| formula | space group | functional | result |
|---|---|---|---|
| Ba2Y2O5 | Pbam | r²SCAN | energy separation to the next conduction band at the CBM 0.56 eV; minimum energy spacing between the highest and second-highest valence bands near the band edge 0.00 eV; minimum eigenvalue of the hole effective-mass tensor 4.13 mₑ; energy separation between the VBM and the opposite-spin valence band edge 0.00 eV; energy separation between the highest and second-highest valence bands at the VBM k-point 0.00 eV |
| NiSiO3 | C2/c | r²SCAN+U | energy separation to the next conduction band at the CBM 0.04 eV; minimum energy separation to the next conduction band for states near the CBM 0.00 eV; absolute CBM offset between spin channels 0.00 eV; minimum eigenvalue of the hole effective-mass tensor 1.56 mₑ; energy separation between the highest and second-highest valence bands at the VBM k-point 0.38 eV; minimum energy spacing between the highest and second-highest valence bands near the band edge 0.17 eV |
| Mg2GaPN4 | Pc | r²SCAN+rVV10 | energy separation to the next conduction band at the CBM 1.71 eV; minimum energy spacing between the highest and second-highest valence bands near the band edge 0.18 eV; minimum eigenvalue of the hole effective-mass tensor 1.18 mₑ; hole effective mass in the heaviest direction 2.87 mₑ; energy separation between the VBM and the opposite-spin valence band edge 0.00 eV; energy separation between the highest and second-highest valence bands at the VBM k-point 0.37 eV |
| Mg4(CN2)N2 | Pnma | r²SCAN | energy separation to the next conduction band at the CBM 0.85 eV; minimum energy spacing between the highest and second-highest valence bands near the band edge 0.00 eV; minimum eigenvalue of the hole effective-mass tensor 0.37 mₑ; hole effective mass in the heaviest direction 23.46 mₑ; energy separation between the VBM and the opposite-spin valence band edge 0.00 eV; energy separation between the highest and second-highest valence bands at the VBM k-point 0.07 eV |
| La3YO6 | R-3 | r²SCAN | energy separation to the next conduction band at the CBM 0.60 eV; minimum energy spacing between the highest and second-highest valence bands near the band edge 0.00 eV; minimum eigenvalue of the hole effective-mass tensor 6.18 mₑ; hole effective mass in the heaviest direction 16.3 mₑ; energy separation between the VBM and the opposite-spin valence band edge 0.00 eV; energy separation between the highest and second-highest valence bands at the VBM k-point 0.11 eV |
| Sr2CeO4 | Pbam | a calculation of effective masses (r²SCAN on HSE06's structure, without spin-orbit coupling) | energy separation to the next conduction band at the CBM 0.00 eV; minimum energy spacing between the highest and second-highest valence bands near the band edge 0.01 eV; minimum eigenvalue of the hole effective-mass tensor 3.73 mₑ; hole effective mass in the heaviest direction 4.39 mₑ; energy separation between the VBM and the opposite-spin valence band edge 0.00 eV; energy separation between the highest and second-highest valence bands at the VBM k-point 0.11 eV |
| Ba2Bi2O5 | P21/c | r²SCAN+rVV10 | energy separation to the next conduction band at the CBM 1.17 eV; minimum energy spacing between the highest and second-highest valence bands near the band edge 0.10 eV; minimum eigenvalue of the hole effective-mass tensor 1.18 mₑ; hole effective mass in the heaviest direction 2.28 mₑ; energy separation between the VBM and the opposite-spin valence band edge 0.00 eV; energy separation between the highest and second-highest valence bands at the VBM k-point 0.23 eV |
| Ag2SnTe2Se | Cmc2_1 | r²SCAN+rVV10 | energy separation to the next conduction band at the CBM 0.81 eV; minimum energy spacing between the highest and second-highest valence bands near the band edge 0.05 eV; minimum eigenvalue of the hole effective-mass tensor 0.94 mₑ; hole effective mass in the heaviest direction 1.72 mₑ; energy separation between the VBM and the opposite-spin valence band edge 0.00 eV; energy separation between the highest and second-highest valence bands at the VBM k-point 0.30 eV |
| beta-HfMo2O8 | C2/c | r²SCAN+rVV10 | energy separation to the next conduction band at the CBM 0.26 eV; minimum energy spacing between the highest and second-highest valence bands near the band edge 0.00 eV; minimum eigenvalue of the hole effective-mass tensor 2.23 mₑ; hole effective mass in the heaviest direction 7.53 mₑ; energy separation between the VBM and the opposite-spin valence band edge 0.00 eV; energy separation between the highest and second-highest valence bands at the VBM k-point 0.08 eV |
| orthorhombic ZnGeN2 | Pna2_1 | r²SCAN | energy separation to the next conduction band at the CBM 2.53 eV; minimum energy spacing between the highest and second-highest valence bands near the band edge 0.00 eV; minimum eigenvalue of the hole effective-mass tensor 0.77 mₑ; hole effective mass in the heaviest direction 2.41 mₑ; energy separation between the VBM and the opposite-spin valence band edge 0.00 eV; energy separation between the highest and second-highest valence bands at the VBM k-point 0.06 eV |
| CdAsO2Cl | P2_1/m | r²SCAN+rVV10 | energy separation to the next conduction band at the CBM 1.42 eV; minimum energy spacing between the highest and second-highest valence bands near the band edge 1.03 eV; minimum eigenvalue of the hole effective-mass tensor 1.52 mₑ; hole effective mass in the heaviest direction 2.89 mₑ; energy separation between the VBM and the opposite-spin valence band edge 0.00 eV; energy separation between the highest and second-highest valence bands at the VBM k-point 1.40 eV |
| Li2CdSnS4 | Pmn21 | r²SCAN+rVV10 | energy separation to the next conduction band at the CBM 0.64 eV; minimum energy spacing between the highest and second-highest valence bands near the band edge 0.00 eV; minimum eigenvalue of the hole effective-mass tensor 1.21 mₑ; hole effective mass in the heaviest direction 2.18 mₑ; energy separation between the VBM and the opposite-spin valence band edge 0.00 eV; energy separation between the highest and second-highest valence bands at the VBM k-point 0.04 eV |
| Ca2GeO4 | Pbam | r²SCAN+rVV10 | energy separation to the next conduction band at the CBM 1.52 eV; minimum energy spacing between the highest and second-highest valence bands near the band edge 0.27 eV; minimum eigenvalue of the hole effective-mass tensor 1.68 mₑ; hole effective mass in the heaviest direction 6.33 mₑ; energy separation between the VBM and the opposite-spin valence band edge 0.00 eV; energy separation between the highest and second-highest valence bands at the VBM k-point 0.39 eV |
| NaTbP2S6 | P-1 | r²SCAN | energy separation to the next conduction band at the CBM 0.60 eV; minimum energy spacing between the highest and second-highest valence bands near the band edge 0.06 eV; minimum eigenvalue of the hole effective-mass tensor 1.06 mₑ; hole effective mass in the heaviest direction 9.58 mₑ; energy separation between the VBM and the opposite-spin valence band edge 0.00 eV; energy separation between the highest and second-highest valence bands at the VBM k-point 0.52 eV |
| Zn2BeO3 | Cmc2_1 | r²SCAN+rVV10 | energy separation to the next conduction band at the CBM 4.17 eV; minimum energy spacing between the highest and second-highest valence bands near the band edge 0.00 eV; minimum eigenvalue of the hole effective-mass tensor 1.15 mₑ; hole effective mass in the heaviest direction 3.50 mₑ; energy separation between the VBM and the opposite-spin valence band edge 0.00 eV; energy separation between the highest and second-highest valence bands at the VBM k-point 0.04 eV |
| CuAlP2S6 | P2_1/c | r²SCAN | energy separation to the next conduction band at the CBM 0.22 eV; minimum energy spacing between the highest and second-highest valence bands near the band edge 0.00 eV; minimum eigenvalue of the hole effective-mass tensor 0.82 mₑ; hole effective mass in the heaviest direction 12.72 mₑ; energy separation between the VBM and the opposite-spin valence band edge 0.00 eV; energy separation between the highest and second-highest valence bands at the VBM k-point 0.06 eV |
| NaScSnO4 | Pmc2_1 | r²SCAN+rVV10 | energy separation to the next conduction band at the CBM 1.03 eV; minimum energy spacing between the highest and second-highest valence bands near the band edge 0.00 eV; minimum eigenvalue of the hole effective-mass tensor 3.40 mₑ; hole effective mass in the heaviest direction 23.94 mₑ; energy separation between the VBM and the opposite-spin valence band edge 0.00 eV; energy separation between the highest and second-highest valence bands at the VBM k-point 0.11 eV |
| Ca3Al2O6 | I4/mmm | r²SCAN | energy separation to the next conduction band at the CBM 1.24 eV; minimum energy spacing between the highest and second-highest valence bands near the band edge 0.16 eV; minimum eigenvalue of the hole effective-mass tensor 0.72 mₑ; energy separation between the VBM and the opposite-spin valence band edge 0.00 eV; energy separation between the highest and second-highest valence bands at the VBM k-point 0.20 eV |
| Ba2S3 | I41md | r²SCAN+rVV10 | energy separation to the next conduction band at the CBM 2.02 eV; minimum energy spacing between the highest and second-highest valence bands near the band edge 0.29 eV; minimum eigenvalue of the hole effective-mass tensor 0.92 mₑ; hole effective mass in the heaviest direction 39.28 mₑ; energy separation between the VBM and the opposite-spin valence band edge 0.00 eV; energy separation between the highest and second-highest valence bands at the VBM k-point 0.41 eV |
| Cs2Zn3SnP4 | Ibam | r²SCAN+rVV10 | energy separation to the next conduction band at the CBM 1.07 eV; minimum energy spacing between the highest and second-highest valence bands near the band edge 0.02 eV; minimum eigenvalue of the hole effective-mass tensor 0.46 mₑ; hole effective mass in the heaviest direction 2.69 mₑ; energy separation between the VBM and the opposite-spin valence band edge 0.00 eV; energy separation between the highest and second-highest valence bands at the VBM k-point 0.05 eV |
| Li4Hf3S8 | R-3m | r²SCAN+rVV10 | energy separation to the next conduction band at the CBM 0.00 eV; minimum energy spacing between the highest and second-highest valence bands near the band edge 0.41 eV; minimum eigenvalue of the hole effective-mass tensor 1.05 mₑ; hole effective mass in the heaviest direction 1.15 mₑ; energy separation between the VBM and the opposite-spin valence band edge 0.00 eV; energy separation between the highest and second-highest valence bands at the VBM k-point 0.76 eV |
| SrZn2As2 | P-3m1 | r²SCAN+rVV10 | energy separation to the next conduction band at the CBM 0.60 eV; minimum energy spacing between the highest and second-highest valence bands near the band edge 0.00 eV; minimum eigenvalue of the hole effective-mass tensor 0.27 mₑ; hole effective mass in the heaviest direction 0.61 mₑ; energy separation between the VBM and the opposite-spin valence band edge 0.00 eV; energy separation between the highest and second-highest valence bands at the VBM k-point 0.00 eV |
| Mg2CdSe3 | Cc | r²SCAN+rVV10 | energy separation to the next conduction band at the CBM 1.48 eV; minimum energy spacing between the highest and second-highest valence bands near the band edge 0.00 eV; minimum eigenvalue of the hole effective-mass tensor 0.77 mₑ; hole effective mass in the heaviest direction 1.79 mₑ; energy separation between the VBM and the opposite-spin valence band edge 0.00 eV; energy separation between the highest and second-highest valence bands at the VBM k-point 0.01 eV |
| Sr2CaTi3O9 | P4/mmm | r²SCAN+rVV10 | energy separation to the next conduction band at the CBM 0.00 eV; minimum energy spacing between the highest and second-highest valence bands near the band edge 0.00 eV; minimum eigenvalue of the hole effective-mass tensor 1.84 mₑ; hole effective mass in the heaviest direction 1.87 mₑ; energy separation between the VBM and the opposite-spin valence band edge 0.00 eV; energy separation between the highest and second-highest valence bands at the VBM k-point 0.00 eV |